formula, space group, system, theory, remark, result
ordered Hf0.5Zr0.5O2, No. 7, "nearest-neighbor W(Hf)–Si(Hf) pair, polar orthorhombic phase, Hf and Zr in alternate (001) planes, charge -1, spin 3/2, about C1 symmetry, nucleus: Zr with 7 O at 2.05 to 2.28 Å, 3.42 Å from the atom with the most spin", r²SCAN on HSE06 geometries, -, net unpaired spin inside the atomic Voronoi polyhedron 0.017 electrons
gas-phase dissociation MoO2(NH2)(iPr-amd) → MoO2(NH2) + iPr-amd, -, "iPr-amd: N,N'-diisopropylacetamidinato", ωB97M-V//ωB97X-D3(BJ), not checked against measurements, ΔE_diss(0 K) 3.73 eV
amorphous oxide with a metal composition of In:Ga:Zn = 1:2:1, -, "O atom (bonded to 1 In, 1 Ga and 1 Zn; 3.15 Å from the defect) at an O vacancy holding one H (charge +1; as H on metal; the missing O was bonded to 1 In and 2 Ga; nearest metals Ga at 1.7 Å, In at 2.7 Å, Ga at 2.9 Å, Ga at 3.0 Å and Zn at 3.1 Å)", HSE06 on r²SCAN geometries, such values missed their lab check; a learned potential made the glass, NQCC C_Q for ¹⁷O 5.38 MHz
SiH3CH3 adsorbed on Ni/Si-terminated NiSi(111) precovered with 1.9 acac per nm², -, "1.54 nm² cell, acac: acetylacetonate", r²SCAN+rVV10//rev-vdW-DF2, "a rough estimate, and no saddle; the path's top lies elsewhere", "ΔE_pen of the molecule through the layer, relative to the free gas-phase molecule 0.34 eV"
"H3PO4-mediated Si–N bond scission in aqueous solution at a Si(OH)-NH vertex of the Si4(NH)6 cage (silicon nitride cluster model, H on the other vertices)", -, "3 further explicit waters, etchant at 1 mol/L, associative path", ωB97M-V/SMD//B3LYP-D4, this method missed its lab check, "G(INT4, adduct) − G(separated reactants) at 25 °C -27.2 kJ mol⁻¹; free energy of the third transition state (Si-N bond breaking) with respect to the isolated reactants at 25 °C -26.2 kJ mol⁻¹"
wurtzite InN, -, Se(N), DD-RSH-CAM + a hydrogenic model with r²SCAN's band mass, an unsure finite-size correction; this method missed its lab check, trap level Et − Ev (0/+) 0.68 eV; trap depth Ec − Et (0/+) 0.00 eV
Al2O3/In0.5Ga0.5As(001) stack (As-terminated substrate), -, "As dangling bond (backed by one As, one Ga and one In) with O in place of the As (charge -2; 1.6 Å into the In0.5Ga0.5As from the interface; nearest its centre are O at 0.0 Å, Ga at 1.8 Å and In at 2.0 Å) in a stack", PBEsol on HSE06 geometries, atoms' shifts narrowly missed their lab check; one small model of the interface; the alloy is an ordered stand-in; includes a wider rearrangement of the stack, "O 1s ΔBE due to the defect (initial state, single atom, r = 4.3 Å from the defect centre) -0.37 eV; Al 2p ΔBE due to the defect (initial state, single atom, r = 4.3 Å from the defect centre) -0.47 eV; Ga 2p ΔBE due to the defect (initial state, single atom, r = 4.3 Å from the defect centre) -0.38 eV; In 3d ΔBE due to the defect (initial state, single atom, r = 4.4 Å from the defect centre) -0.22 eV"
OsAl, Pm-3m, "dissolved Mo, rich limits set by the pure elements or spontaneous vacancies, ignoring other compounds", PBEsol on r²SCAN geometries, the same calculation in r2SCAN missed its lab check; this route is in doubt, "equilibrium Ea for Os-vacancy-assisted diffusion from the ground-state site, Os-rich 5.21 eV; equilibrium activation energy Q for diffusion via Os vacancies in the Al-rich limit, measured from its lowest-energy site 3.47 eV"
monoclinic ZrO2, -, "nearest-neighbor H(i)–Sc(Zr) pair, charge +1, spin 1/2, about C1 symmetry, nucleus: O with 3 Zr at 2.02 to 2.24 Å, 2.77 Å from the atom with the most spin", PBEsol on HSE06 geometries, "a lower, rearranged state exists", ¹⁷O isotropic hyperfine coupling constant -5.75 MHz; anisotropic part b of the ¹⁷O hyperfine interaction (A∥ = a_iso + 2b) -11.2 MHz; quadrupolar coupling constant χ of oxygen-17 -0.99 MHz; net unpaired spin inside the atomic Voronoi polyhedron 0.072 electrons
Cl-terminated m-HfO2(-111) (9.2 Cl nm⁻²), -, "ligand transfer Cl* + Si(CH3)3(NMe2) → NMe2* + SiCl(CH3)3, which hands NMe2 to a top Hf atom (originally bonded to 4 O and 3 Cl), 1.31 nm² cell", RPBE//r²SCAN+rVV10, r2SCAN+rVV10 missed its lab check on barriers; a far lower form of the product probably exists; a higher saddle may lie on the way; includes the strain of a crowded layer, "Ea,rev (from the adsorbed products) 1.68 eV"
antipolar orthorhombic (Pbca) ZrO2 with Sr on 6.25% of the cation sites and compensating vacancies on 3.12% of the O sites, -, "clamped to the polar phase's (111) plane at +2% biaxial strain, in its own lowest orientation, one quasi-random Zr30Sr2O62 cell", DFT (PBEsol), not checked against measurements, relative phase energy with the monoclinic film taken as zero -15.6 meV per formula unit
CH3CHO adsorbed on Al/Ru-terminated RuAl(110), -, -, rev-vdW-DF2, -, nearest surface Ru distance from adsorbate C 2.17 angstrom; nearest surface Ru distance from adsorbate H 1.75 angstrom; nearest surface Al distance from adsorbate O 1.90 angstrom; nearest surface Ru distance from adsorbate O 2.25 angstrom; maximum C–H bond distance in the adsorbate 1.28 angstrom; C–C bond distance in the adsorbate 1.51 angstrom